Q: What does DD-RSH-CAM give for Y2O2Te (I4/mmm)?
A: The calculated largest Eg near the Fermi energy is 1.948 eV and the calculated HOMO-LUMO gap is 1.948 eV.

Q: What does MS0 give for neutral antisite Cr on the Mn sublattice (Cr_Mn) in MnCr2Se4 (Fd-3m) (28-atom supercell)?
A: The calculated largest Eg near the Fermi energy is 0.543 eV and the calculated HOMO-LUMO gap is 0.000 eV.

Task: estimate the hybrid DFT (HSE06) result for a N dopant on an O site (N_O) (next to 1 Co) in Sr4TiCoO8 (Cmmm) (1 of 16 replaced).
Answer: calculated largest Eg near the Fermi energy 2.354 eV, calculated HOMO-LUMO gap 2.354 eV, net spin magnetic moment per cell 3 μB and maximum local spin moment 1.069 μB

Q: What does GW (G0W0@r2SCAN) give for geikielite (MgTiO3) (R-3)?
A: The calculated largest Eg near the Fermi energy is 5.912 eV and the calculated HOMO-LUMO gap is 5.912 eV.
In experiments on it, the band gap is 3.7 eV (geikielite).

Task: estimate the hybrid DFT (HSE06) result for Sr3ScCrO6 (R-3c) (remark: not the ground state).
Answer: calculated largest Eg near the Fermi energy 4.062 eV, calculated HOMO-LUMO gap 4.062 eV and maximum local spin moment 2.562 μB

Task: estimate the DFT (r2SCAN) result for neutral antisite Sc on the Fe sublattice (Sc_Fe) (site 1 of 2) in LaScFe2O6 (R3) (40-atom supercell).
Answer: calculated largest Eg near the Fermi energy 0.687 eV and calculated HOMO-LUMO gap 0.687 eV

Q: What does hybrid DFT (HSE06) give for a neutral O-site vacancy (V_O) (site 2 of 8) in Mg4CdZn3O8 (P3m1) (48-atom supercell)?
A: The calculated largest Eg near the Fermi energy is 2.395 eV and the calculated HOMO-LUMO gap is 2.395 eV.

Task: estimate the HISS result for a neutral Hf-site vacancy (V_Hf) (site 2 of 2) in a sheet of Hf3TiSe8 (36-atom supercell).
Answer: calculated largest Eg near the Fermi energy 1.071 eV and calculated HOMO-LUMO gap 0.000 eV